Calculated properties

Q: What does DFT-HSE06 give for InGa2Al3As4Bi2 (space group Cm)?
A: The volume is 26.5 Å³ per atom.